DFT results

1. CuBr2 (copper dibromide) (#12): r²SCAN+rVV10 energy of formation -0.42 eV per atom [measured: formation enthalpy -141.8 kJ/mol (298.15 K)]
2. apatite-type Sr10P6O24S, electrons: r²SCAN+SOC highest power factor over relaxation time (300 K) 3.9 ×10¹⁰ W/(m K² s), highest power factor over relaxation time (600 K) 9.8 ×10¹⁰ W/(m K² s), highest power factor over relaxation time (900 K) 14 ×10¹⁰ W/(m K² s)
3. BaLiSb (#194), electrons: r²SCAN+SOC (remark: The undoped crystal's own electrons and holes change the coefficient by 10 μV/K or more up to 10¹⁸ per cm³ at 900 K, and the second set's often at heavier doping and lower temperature too. Those values hang on the gap, and on giving electrons and holes the same relaxation time. r2SCAN usually makes a gap too narrow. HSE06 gives these bands a gap of 1.04 eV) Seebeck coefficient at 300 K (doping 1e+18 per cm³) -508 μV/K, Seebeck coefficient at 300 K (doping 1e+19 per cm³) -312 μV/K, Seebeck coefficient at 300 K (doping 1e+20 per cm³) -136 μV/K, Seebeck coefficient at 300 K (doping 1e+21 per cm³) -44 μV/K
4. ordered Ba0.5Ca0.5Te2 (#125), at 300 kelvin: r²SCAN+rVV10 lattice thermal conductivity (a) 1.5 W/(m K), lattice thermal conductivity (b) 1.5 W/(m K), lattice thermal conductivity (c) 1.2 W/(m K)
5. ScAu3O6 (#2): DFT-r2SCAN highest polar longitudinal frequency 744 cm-1
6. MoSnSr2O6 (#14), Mo 3d core level, reference: molybdenum, in space group 229: DFT-r2SCAN binding energy from the valence band top 228.85 eV, binding energy shift 0.95 eV, initial state part of the shift 1.33 eV, screening part of the shift -0.38 eV
7. Nb2Sr6O11 (#1): DFT-r2SCAN largest longitudinal e 0.18 C/m², largest longitudinal d 2.0 pC/N, largest shear d 4.3 pC/N, size of hydrostatic d 0.2 pC/N, largest longitudinal g 13.4 mV m/N, largest thickness coupling k2 0.1 %
8. SnAg2BaSe4 (#23), electrons: HSE06+SOC Seebeck coefficient at 600 K (doping 1e+18 per cm³) -426 μV/K, Seebeck coefficient at 600 K (doping 1e+19 per cm³) -236 μV/K, Seebeck coefficient at 600 K (doping 1e+20 per cm³) -103 μV/K, Seebeck coefficient at 600 K (doping 1e+21 per cm³) -68 μV/K
9. CuPtRhS4 (Imma): DFT-r2SCAN rms displacement at 298 K (Rh, a) 0.060 Å, rms displacement at 298 K (Rh, b) 0.062 Å, rms displacement at 298 K (Rh, c) 0.063 Å, rms displacement at 298 K (S, a) 0.071 Å, rms displacement at 298 K (S, b) 0.070 Å, rms displacement at 298 K (S, c) 0.072 Å
10. Ba2B10O17 (#2): DFT-r2SCAN highest polar longitudinal frequency 1493 cm-1
11. Mg2SrO3 (#71), electrons: HSE06+SOC Seebeck coefficient at 900 K (doping 1e+18 per cm³) -526 μV/K, Seebeck coefficient at 900 K (doping 1e+19 per cm³) -330 μV/K, Seebeck coefficient at 900 K (doping 1e+20 per cm³) -154 μV/K
12. MnLa2BaSe5 (#140), at 600 kelvin: r²SCAN+rVV10 lattice thermal conductivity (a) 0.58 W/(m K), lattice thermal conductivity (b) 0.58 W/(m K), lattice thermal conductivity (c) 0.50 W/(m K)
13. PdCuLa2O6 (#14): DFT-r2SCAN (remark: has imaginary modes) most imaginary phonon frequency -75 cm-1
14. CuSrSF (#129): DFT-r2SCAN mean phonon frequency (Sr) 137 cm-1, mean phonon frequency (Cu) 87 cm-1, mean phonon frequency (S) 221 cm-1, mean phonon frequency (F) 272 cm-1
15. Cd4Te3Se (R3m): r²SCAN+rVV10 and r²SCAN (remark: signs depend on the cell's orientation) piezoelectric stress coefficient (e15) 0.07 C/m², piezoelectric stress coefficient (e22) -0.09 C/m², piezoelectric stress coefficient (e31) 0.04 C/m², piezoelectric stress coefficient (e33) -0.16 C/m²
16. Be2CdSe3 (#43), at 300 kelvin: DFT-r2SCAN lattice thermal conductivity 6.6 W/(m K), isotopically pure lattice thermal conductivity 6.8 W/(m K), lattice thermal conductivity in 100 nm grains 2.6 W/(m K), lattice thermal diffusivity 3.8 mm²/s, isochoric heat capacity 1.75 MJ/(m³ K), heat capacity weighted anharmonic linewidth percent of frequency 0.92